Calculated properties

At the MACE-MPA-0 (machine-learned potential) level, Pd2NiIn (P4/mmm) (remark: without LO-TO splitting) shows a top zone-centre optical mode of 192 cm⁻¹. At the SevenNet-l3i5 (machine-learned potential) level, In₃IrPdTi₃ (No. 174) (remark: without LO-TO splitting) shows a top zone-centre optical mode of 218 cm⁻¹. According to EAM (force field), Ag₅Au₃ (No. 38) (remark: without LO-TO splitting) has a top zone-centre optical mode of 166 cm⁻¹. At the MACE-MPA-0 (machine-learned potential) level, HgLi₄P₂ (No. 166) (remark: without LO-TO splitting) shows a top zone-centre optical mode of 356 cm⁻¹.